Within r²SCAN on r²SCAN+rVV10 geometries, intact adsorbed Al2Cl6 on hydroxylated α-Al2O3(0001), with 15.3 bridging OH per nm² (coverage 0.73 per nm²) (remark: partly dissociated, with a bond stretched by over 18%) is found to have a shift of the vacuum level by the adsorbate (relative to the adsorbate-free surface) of 2.72 eV.

The adsorbed product of the step O-SiH(NMe2)2* + NH3 → O-SiH(NH2)(NMe2)* + HNMe2 (earlier: SiH(NMe2)3 binds at O-H and loses NMe2 as HNMe2) on OH-terminated α-cristobalite SiO2(101) bearing 4.9 single Si–OH groups per square nanometer (coverage 0.61 per nm²) was studied in r²SCAN on r²SCAN+rVV10 geometries (remark: the product may have lower forms), where its shift of the vacuum level by the adsorbate (relative to the adsorbate-free surface) equals -0.54 eV.

Intact adsorbed EtSH on HfO2(-111) (monoclinic, hydroxylated, 2.3 terminal OH + 2.3 bridging OH + 2.3 H2O per nm²) (coverage 0.76 per nm²) was studied in r²SCAN on r²SCAN+rVV10 geometries, where its shift of the vacuum level by the adsorbate (relative to the adsorbate-free surface) equals -0.35 eV.